compound & symmetry & theory & result \\
\hline
BaCsP & P4/nmm, #129 & GGA-PBEsol & c$_{13}$ 12.26 GPa; c$_{33}$ 32.02 GPa; c$_{44}$ 1.85 GPa; ν$_{VRH}$ 0.354 \\
HfAg$_{2}$MgSe$_{4}$ & I$\bar{4}$, #82 & r²SCAN & c$_{13}$ 45.00 GPa; c$_{33}$ 59.20 GPa; c$_{44}$ 13.31 GPa; ν$_{VRH}$ 0.400; aggregate compressional wave velocity V$_{P}$ 3.375 km/s; aggregate shear-wave velocity V$_{S}$ 1.377 km/s \\
Ni$_{3}$Co$_{4}$Ir & P3m1, #156 & r²SCAN & c$_{13}$ 121.5 GPa; c$_{33}$ 404.4 GPa; c$_{44}$ 83.06 GPa; maximum local spin moment 1.969 μB; ν$_{VRH}$ 0.296; aggregate compressional wave velocity V$_{P}$ 5.789 km/s \\
Ga$_{2}$Au$_{2}$Co & P3m1, #156 & GGA-PBEsol & c$_{13}$ 112.7 GPa; c$_{33}$ 194.0 GPa; c$_{44}$ 27.83 GPa; maximum local spin moment 0.728 μB; ν$_{VRH}$ 0.407; aggregate compressional wave velocity V$_{P}$ 3.726 km/s \\